compound	space group	system	functional	remark	Seebeck coefficient at 300 K (doping 1e+18 per cm³) [μV/K]	Seebeck coefficient at 300 K (doping 1e+19 per cm³) [μV/K]	Seebeck coefficient at 300 K (doping 1e+20 per cm³) [μV/K]	Seebeck coefficient at 300 K (doping 1e+21 per cm³) [μV/K]
KSb4F13	No. 87	hole carriers	HSE06 + SOC	The holes are so heavy that they may hop rather than move in bands, which the calculation assumes	713	515	317	125
dizinc titanate	No. 227	hole carriers	r²SCAN + SOC	-	654	456	263	109
baylissite (K2Mg(CO3)2·4H2O)	-	hole carriers	HSE06 + SOC	The holes are so heavy that they may hop rather than move in bands, which the calculation assumes	837	639	440	242
Ta3SBr7	No. 8	hole carriers	r²SCAN + SOC	The undoped crystal's own electrons and holes change the coefficient by 10 μV/K or more up to 10¹⁸ per cm³ at 600 K and up to 10¹⁹ at 900 K, and the second set's often at heavier doping and lower temperature too. Those values, of which some even have their sign reversed, hang on the gap, and on giving electrons and holes the same relaxation time. r2SCAN usually makes a gap too narrow. HSE06 gives these bands a gap of 1.58 eV; The holes are so heavy that they may hop rather than move in bands, which the calculation assumes	751	553	354	151
In2P2O7	No. 14	negative charge carriers (e⁻)	HSE06 + SOC	-	-555	-358	-174	-53
Ba2Ca(BO3)2	No. 12	negative charge carriers (e⁻)	HSE06 + SOC	-	-464	-270	-104	-26
sulvanite-type copper vanadium telluride	-	hole carriers	r²SCAN + SOC	The undoped crystal's own electrons and holes change the coefficient by 10 μV/K or more up to 10¹⁸ per cm³ at 600 K and up to 10¹⁹ at 900 K, and the second set's often at heavier doping and lower temperature too. Those values hang on the gap, and on giving electrons and holes the same relaxation time. r2SCAN usually makes a gap too narrow. HSE06 gives these bands a gap of 1.00 eV	458	265	107	44
YAgP2S6	No. 163	negative charge carriers (e⁻)	r²SCAN + SOC	-	-670	-472	-272	-80
LaAgSeS	No. 166	hole carriers	r²SCAN + SOC	-	671	472	275	96
Ba(ClO4)2·3H2O	P63/m	holes	HSE06 + SOC	The holes are so heavy that they may hop rather than move in bands, which the calculation assumes	780	581	383	186
Zn2Te3O8	No. 15	negative charge carriers (e⁻)	r²SCAN + SOC	-	-686	-488	-290	-94
titanite (calcium titanosilicate)	No. 15	hole carriers	r²SCAN + SOC	-	725	526	330	148